(11-20)-oriented HfPdNiAl surface (P-6m2), t_film = 10.4 Å; DFT-HSE06; density of states within about 0.2 eV of the Fermi energy: 0.406 states/eV per atom
IrRh2Ni2Al5 (P4/mmm); DFT (LDA); density of states within about 0.2 eV of the Fermi energy: 0.421 states/eV per atom
(110)-oriented MgPd2Sb surface (Fm-3m), t_film = 4.6 Å; r2SCAN+SOC; density of states within about 0.2 eV of the Fermi energy: 0.433 states/eV per atom
In3Te (R-3m), (11-20) surface, 8.2 Å film; HSE03+SOC; density of states within about 0.2 eV of the Fermi energy: 0.337 states/eV per atom
(010)-oriented Ta5Co surface (Cmmm), t_film = 6.6 Å; DFT-PBEsol; density of states within about 0.2 eV of the Fermi energy: 1.049 states/eV per atom
(10-11)-oriented Au3In3Sb surface (R-3), t_film = 13.2 Å; DFT-HSE06; density of states within about 0.2 eV of the Fermi energy: 0.300 states/eV per atom
(100)-oriented Ti2Bi surface (I4/mmm), t_film = 10.2 Å; DFT-r2SCAN; density of states within about 0.2 eV of the Fermi energy: 1.401 states/eV per atom
(110)-oriented NiAl4 surface (I4/mmm), t_film = 5.9 Å; DFT-HSE06 (remark: doubtful); density of states within about 0.2 eV of the Fermi energy: 0.379 states/eV per atom